First-principles data

HSE06 predicts that an atomically thin sheet of As₂S₂Se (-1% biaxial strain in its plane) has a VBM depth below vacuum of 6.29 eV.
GGA-PBEsol predicts that ordered W₀.₅Mo₀.₅O₃ in #85 (-1% uniaxial strain along [100]) (remark: doubtful) has an average electron effective mass of 0.25 mₑ.
PBEsol+D3 predicts that Al₃As₂In₃P₄ in #8 (+1.6% biaxial strain in the (010) plane) has a hole effective mass (harmonic mean over directions) of 0.232 mₑ.
HSE06 predicts that ordered MnS₀.₅Te₀.₅ in #187 has a largest atomic spin magnetic moment of 4.349 μ_B.
revPBE gives CGeSi₆ in #6 (-3% biaxial strain in the (001) plane) a density of states within about 0.2 eV of the Fermi energy of 0.148 states/eV per atom.
AM05 predicts that O₆PbSr₂Zr in #123 has an average electron effective mass of 0.23 mₑ.
r²SCAN predicts that Li13Sn5 in P-3m1 (+1.6% uniaxial strain along [1-100], other dimensions held) has a nearest-neighbor distance averaged over all atoms of 2.800 Å, a shortest Li nearest-neighbour distance of 2.763 Å and a maximum first-shell Li–neighbour separation r_max of 3.420 Å.
GGA-PBE predicts that HgMg₂O₄Zn in #99 has a mass density of 6.667 g/cm³, a nearest-neighbor distance averaged over all atoms of 2.077 Å, an a-axis length of 3.011 Å, a c lattice constant of 10.40 Å and a mean bond length between the Hg site and its 6 nearest neighbours of 2.460 Å.